When PtPS [C2/c] is calculated with HSE, the calculated lowest direct bandgap is 2.73 eV.
We ran HSE on Hf5N4S4 [P2/m] and found that its calculated lowest direct bandgap is 1.46 eV, its mass per unit volume is 8.47 g/cm³ and its energy relative to competing phases is 57 meV/atom.
When TlBAs2 [I-42d] is calculated with HSE, the calculated lowest direct bandgap is 0.64 eV.
When AgBe₃BSe₅ [P1] is calculated with HSEsol, the calculated lowest direct bandgap is 3.47 eV and the mass per unit volume is 5.13 g/cm³.
We ran r2SCAN+rVV10 on Tl₂ZnBr₄ [P4₂/mcm] and found that its calculated lowest direct bandgap is 3.35 eV.
When RhTeI [R3m] is calculated with HSE, the calculated lowest direct bandgap is 1.74 eV.
When ZnSnF₆ [R3̄] is calculated with HSE, the calculated lowest direct bandgap is 6.36 eV.
We ran HSE on Rb₂LiYF₆ [Fm3̄m] and found that its calculated lowest direct bandgap is 9.22 eV, its mass per unit volume is 3.97 g/cm³ and its energy relative to competing phases is 33 meV/atom.